{"compound": "amorphous InGaZnO4 (cooled at 3 K/ps)", "system": "O atom (bonded to 2 Ga and 2 Zn; 3.01 Å from the defect) at interstitial H (charge -1; as H on metal; nearest metals In at 1.8 Å, Ga at 2.7 Å, Zn at 2.9 Å, Ga at 2.9 Å and In at 2.9 Å)", "method": "r²SCAN", "remark": "such values missed their lab check; a learned potential made the glass; usually not the lowest form at this charge; includes a lasting rearrangement of the glass", "electric quadrupole coupling constant C_Q of the O-17 nucleus [MHz]": -2.86, "asymmetry parameter of the nuclear quadrupole interaction": 0.63}